N on O's site in amorphous InGaZnO4, at an O site originally bonded to Zn at 1.96 Å, In at 2.03 Å, In at 2.08 Å, Fermi level at the conduction band minimum, against ½N2 and ½O2 | DD-PBE0 (remark: a learned potential made the glass; not checked against measurements, and a related check on crystals missed; a single hole may be bound too weakly; one site in one model) | formation energy (charge 0): 4.37 eV
amorphous SiO2 with 4.1 OH per nm², band of the bend of OH bonded to Si (mixed with the Si-O stretch of OH bonded to Si; motion of the slab's own bonds; the higher in wavenumber of 2 such; one mode per cell) at the reacting site before the step O-H* + SiHCl3 → O-SiHCl2* + HCl, 1.5 nm² cell | PBEsol (remark: not checked against measurements; one small patch, and a learned potential made the glass; less sure, as it couples to atoms that were held) | infrared intensity (per cell, field normal to the surface): 76 km/mol
the reaction 2 CoH(PF3)4(g) + 9 Al(CH3)3(g) + 7/2 H2(g) → Co2Al9(s) + 8 PF3(g) + 18 CH3(g) + 9 CH4(g) | ωB97M-V with measured sublimation enthalpies and rev-vdW-DF2's formation energy of the solid (remark: this method missed its lab check) | reaction enthalpy at 298 K: 24.87 eV
diamond cubic Si in Fd-3m, As on Si's site next to a vacancy of Si, net spin 1 μB at charge 0 and 0 μB at charge -1 | HISS (remark: the spin is unsure; such values missed their lab check) | emission width at 0 K (hole capture at charge -1): 0.10 eV
H interstitial near the amorphous SiO2/amorphous InGaZnO4 interface, on the a-SiO2 side, 0.3 Å from interface 2, bonds: 1 O at charge +1, 1 In and 1 Zn at charge -1 | TASK (remark: one site in one model; one charge is only metastable; its depth differs with its charge; the same calculation in HSE06 missed its lab check) | transition level above valence band of amorphous InGaZnO4 (+1/-1): 2.50 eV
(-111) face of bare monoclinic HfO2, ordered monolayer of the sulfonic acid C18H38O3S (R-SO3H → RSO3* + H*, R = octadecyl, H* on a surface anion), surface density 2.29 molecules per nm², 1 in each cell | r2SCAN+rVV10 on rev-vdW-DF2 geometries (remark: not checked against measurements) | reaction energy per molecule (from the uncoated surface and the gas, negative if favourable): -4.95 eV
hydroxylated m-ZrO2(-111) with 4.5 bridging OH/nm², reaction O-H* + Hf(NMe2)4 → O-Hf(NMe2)3* + HNMe2 (Hf(NMe2)4 = tetrakis(dimethylamido)hafnium) at a full inhibitor layer of aniline (bound by aniline + OH* → C6H6N* + H2O; 2.3 per nm²), surface cell area 1.33 nm², p = 10 Pa | transition-state theory on r2SCAN+rVV10 (remark: not checked against measurements; from a constrained structure, not a true saddle; the top may be a constrained point on the way into the layer; with estimated vibrations) | Arrhenius activation energy of the reaction from the adsorbed state (250 °C): 0.41 eV | log10 of the prefactor of the reaction from the adsorbed state in s⁻¹ (250 °C): 12.1 | log10 of the rate constant of the reaction from the adsorbed state in s⁻¹ (250 °C): 8.2 | log10 of the reverse rate constant in s⁻¹ (250 °C): 9.0 | log10 of the reaction probability per collision (250 °C): -2.5
B in place of one Ta atom 0.6 Å below the N-terminated ε-TaN(10-11) surface, B relaxes off the site | rev-vdW-DF2 (remark: this method missed its lab check on pure metals) | substitution energy (B taken from gaseous BH3 minus 3/2 H2, Ta returned to solid Ta): 0.57 eV | segregation energy (from the like site 3.7 Å deep, negative if this site is favored): -2.99 eV